formula; case; theory; remark; result
amorphous-phase InGaZnO4; "H atom (neighbours Zn at 1.89 Å (which has 3 O), In at 2.12 Å (4 O), In at 2.16 Å (4 O), In at 2.17 Å (5 O); nearest O at 2.60 and 2.63 Å) at an O vacancy holding one H (charge 0; as H on metal; the missing O was bonded to 3 In and 1 Zn; nearest metals Zn at 1.8 Å, In at 1.9 Å, In at 2.3 Å, In at 2.3 Å and Ga at 3.5 Å)"; LAK on r2SCAN geometries; "not checked against measurements; a learned potential made the glass; it may ionize in a larger cell; this form is never the stable one in HSE06"; "isotropic ¹H HFCC 108 MHz; weakest principal hyperfine coupling to the hydrogen-1 nucleus 100 MHz; ¹H A-tensor principal value (middle by absolute value) 104 MHz; largest-magnitude principal value of the ¹H hyperfine tensor 121 MHz"
amorphous In-Ga-Zn oxide (In:Ga:Zn = 4:1:1); "H atom (neighbours Zn at 1.67 Å (which has 3 O), In at 2.14 Å (5 O); nearest O at 2.39 and 2.71 Å) at an O vacancy with one H 2.0 Å away (charge 0; as H on metal; the missing O was bonded to 3 In and 1 Zn; the metals nearest to the vacant site are In at 1.9 Å, Ga at 1.9 Å, In at 2.5 Å, In at 3.0 Å and Zn at 3.0 Å)"; LAK on r2SCAN geometries; "not checked against measurements; a learned potential made the glass; the structure isn't a minimum in HSE06; it may ionize in a larger cell; this form is never the stable one in HSE06"; "isotropic ¹H HFCC 89 MHz; weakest principal hyperfine coupling to the hydrogen-1 nucleus 86.0 MHz; ¹H A-tensor principal value (middle by absolute value) 87.0 MHz; largest-magnitude principal value of the ¹H hyperfine tensor 94.0 MHz"
a-In–Ga–Zn–O with cation ratio In:Ga:Zn = 1:3:6; "H that isn't a hydroxyl's at an O vacancy holding one H (charge 0; with one electron trapped on metals)"; HSE06 on r2SCAN geometries; "not checked against measurements; a learned potential made the glass; such forms are almost never the stable ones; some sites may ionize in a larger cell"; "a_iso(¹H), mean of 5 sites with 1 In and 1 Zn bonded 63 MHz; A_iso, ¹H (mean, 7 sites bonded to 2 Zn) 58 MHz"
a-GaZnO (Ga:Zn = 5:1); "H atom (neighbours Zn at 1.73 Å (which has 3 O), Ga at 1.81 Å (3 O); nearest O at 2.55 and 2.77 Å) at an O vacancy holding one H (charge 0; as H on metal; the missing O was bonded to 2 Ga and 1 Zn; nearest metals Ga at 1.6 Å, Ga at 1.9 Å, Zn at 2.3 Å, Ga at 3.0 Å and Ga at 3.3 Å)"; LAK on r2SCAN geometries; "not checked against measurements; a learned potential made the glass; this form is never the stable one in HSE06"; "isotropic ¹H HFCC 255 MHz; weakest principal hyperfine coupling to the hydrogen-1 nucleus 249 MHz; ¹H A-tensor principal value (middle by absolute value) 250 MHz; largest-magnitude principal value of the ¹H hyperfine tensor 265 MHz"
a-In–Ga–Zn–O with cation ratio In:Ga:Zn = 2:1:3; "H atom (neighbours In at 1.90 Å (which has 5 O), In at 2.06 Å (5 O); nearest O at 2.60 and 2.72 Å) at an O vacancy holding one H (charge 0; as H on metal; the missing O was bonded to 1 In and 2 Zn; nearest metals Zn at 1.9 Å, In at 2.2 Å, Zn at 2.2 Å, In at 2.8 Å and Zn at 3.1 Å)"; HSE06 on r2SCAN geometries; "not checked against measurements; a learned potential made the glass; it may ionize in a larger cell; this form is never the stable one in HSE06"; "isotropic ¹H HFCC 76.1 MHz; weakest principal hyperfine coupling to the hydrogen-1 nucleus 72.0 MHz; ¹H A-tensor principal value (middle by absolute value) 72.4 MHz; largest-magnitude principal value of the ¹H hyperfine tensor 84.0 MHz"
amorphous Ga-Zn oxide (Ga:Zn = 1:5); "H atom (neighbours Zn at 1.68 Å (which has 3 O), Zn at 1.68 Å (3 O); nearest O at 2.83 and 2.91 Å) at an O vacancy holding one H (charge 0; as H on metal; the missing O was bonded to 4 Zn; nearest metals Zn at 2.0 Å, Zn at 2.0 Å, Zn at 2.1 Å, Zn at 2.3 Å and Zn at 3.5 Å)"; LAK on r2SCAN geometries; "not checked against measurements; a learned potential made the glass; it may ionize in a larger cell; this form is never the stable one in HSE06"; "isotropic ¹H HFCC 66.7 MHz; weakest principal hyperfine coupling to the hydrogen-1 nucleus 62.9 MHz; ¹H A-tensor principal value (middle by absolute value) 63.5 MHz; largest-magnitude principal value of the ¹H hyperfine tensor 73.8 MHz"
a-In–Ga–Zn–O with cation ratio In:Ga:Zn = 10:1:1; "H atom (neighbours In at 1.98 Å (which has 5 O), In at 2.00 Å (3 O); nearest O at 2.58 and 2.60 Å) at an O vacancy holding one H (charge 0; as H on metal; the missing O was bonded to 4 In; nearest metals In at 1.9 Å, In at 2.0 Å, In at 2.5 Å, In at 2.9 Å and In at 4.1 Å)"; HSE06 on r2SCAN geometries; "not checked against measurements; a learned potential made the glass; it may ionize in a larger cell; this form is never the stable one in HSE06"; "isotropic ¹H HFCC 280 MHz; weakest principal hyperfine coupling to the hydrogen-1 nucleus 274 MHz; ¹H A-tensor principal value (middle by absolute value) 275 MHz; largest-magnitude principal value of the ¹H hyperfine tensor 290 MHz"
a-InZnO (In:Zn = 1:2); "H atom (neighbours Zn at 1.75 Å (which has 5 O), Zn at 1.77 Å (4 O); nearest O at 2.44 and 2.54 Å) at an O vacancy with one H 2.0 Å away (charge 0; as H on metal; the missing O was bonded to 2 In and 2 Zn; the metals nearest to the vacant site are Zn at 1.9 Å, In at 2.0 Å, In at 2.2 Å, Zn at 3.0 Å and Zn at 3.3 Å)"; DFT-r2SCAN; "not checked against measurements; a learned potential made the glass; it may ionize in a larger cell; this form is never the stable one in HSE06"; "isotropic ¹H HFCC 138 MHz; weakest principal hyperfine coupling to the hydrogen-1 nucleus 136 MHz; ¹H A-tensor principal value (middle by absolute value) 137 MHz; largest-magnitude principal value of the ¹H hyperfine tensor 141 MHz"
a-In–Ga–Zn–O with cation ratio In:Ga:Zn = 1:1:4; "H atom (neighbours In at 1.78 Å (which has 4 O), In at 2.12 Å (4 O), Zn at 2.19 Å (4 O); nearest O at 2.26 and 2.66 Å) at an O vacancy with one H 2.5 Å away (charge 0; as H on metal; the missing O was bonded to 1 In, 1 Ga and 2 Zn; the metals nearest to the vacant site are Ga at 1.8 Å, Zn at 2.1 Å, In at 2.4 Å, Zn at 2.5 Å and Ga at 3.3 Å)"; DFT-r2SCAN; "not checked against measurements; a learned potential made the glass; this form is never the stable one in HSE06"; "isotropic ¹H HFCC 41.3 MHz; weakest principal hyperfine coupling to the hydrogen-1 nucleus 39.7 MHz; ¹H A-tensor principal value (middle by absolute value) 40.0 MHz; largest-magnitude principal value of the ¹H hyperfine tensor 44.3 MHz"